| Formula | Space group | Method | Remark | Mixing energy relative to Sc2Ge2Se5 and Sb2Ge2Se5 in the P-3m1 structure [meV atom⁻¹] |
|---|---|---|---|---|
| trigonal ScSbGe2Se5 | P3m1 | PBE+rVV10L | doubtful: the cell and its end members may not have kept one structure | -5.364 |